First-principles data

- adsorbed iridium cluster of 3 atoms on clean RuO2(110), without surface reaction: DFT-PBEsol (remark: the same calculation in r2SCAN+rVV10 missed its lab check; the slab's magnetism may be an artefact) energy of the heaped or upright form less the flat-lying form 0.36 eV
- RhI3 adsorbate on Si-terminated RhSi(011) with the MnP structure (lattice axes b < a < c): rev-vdW-DF2 (remark: this method missed its lab check on binding energies) free energy of adsorption with harmonic vibrational contributions at 200 °C and 10 Pa -3.69 eV, free energy of adsorption with harmonic vibrational contributions at 300 °C and 10 Pa -3.40 eV, free energy of adsorption with harmonic vibrational contributions at 400 °C and 10 Pa -3.11 eV
- α-cristobalite SiO2(101) with 4.9 single silanols per nm², band of the bend of OH bonded to Si (mixed with the Si-O stretch of OH bonded to Si; 6 modes per cell) at the reacting site after the step O-H* + MoOCl4 → O-MoOCl3* + HCl, 1.6 nm² cell: r2SCAN+rVV10 (remark: such values missed their lab check in r2SCAN+rVV10; the product may have lower forms) intensity-weighted mean harmonic frequency 893 cm^-1, harmonic frequency with H replaced by D 678 cm^-1
- amorphous phase of In-Ga-Zn-O with 1:2:1 cation stoichiometry, 9 non-hydroxyl O atoms (those within 4 Å of the defect) at interstitial H (charge +1; as a hydroxyl; nearest metals Ga at 2.4 Å, Ga at 2.4 Å, Zn at 2.4 Å, Ga at 2.7 Å and Zn at 2.9 Å): DFT (r2SCAN) (remark: not checked against measurements; a learned potential made the glass; without the cell's charged background, about 0.2 eV higher per unit of positive charge) mean initial-state chemical shift in O 1s binding energy with respect to the same sites in the defect-free host 0.15 eV